Crystal, Space group, Functional, Average distance d_avg from Mo to the 15 nearest atoms [Å]
orthorhombic Ti2MoCo2Si3, Cmcm, DFT (PBE), 2.908